amorphous SiO2 with 4.1 OH per nm², inhibitor layer of CF3COOH (bound by CF3COOH + OH* → C2O2F3* + H2O), 1.45 nm² cell by ωB97M-V//r2SCAN+rVV10 (remark: r2SCAN+rVV10 missed its lab check on layers' densities and losses; one patch of a glass that a learned potential made; the slab has a lower form) → number of molecules per unit area at saturation (until sites run out or further molecules gain over 0.5 eV less than the first) 3.4 molecules per nm²
reduced-density amorphous InGaZnO4 (ρ = 4.75 g cm⁻³), In atom (bonded to 4 O; to 5 O without the defect; 2.40 Å from the defect) at an O vacancy (charge +2; the missing O was bonded to 2 In and 1 Ga; nearest metals Ga at 2.0 Å, In at 2.4 Å, Zn at 2.8 Å, Ga at 2.8 Å and In at 2.8 Å) by r2SCAN (remark: not checked against measurements; a learned potential made the glass; includes a lasting rearrangement of the glass; without the cell's charged background, about 0.2 eV higher per unit of positive charge; with the core hole its sign may differ) → initial-state In 1s core-level binding energy shift relative to the In average in the defect-free film 0.20 eV, In 1s BE shift (initial state only, same atom, defective minus pristine) 0.52 eV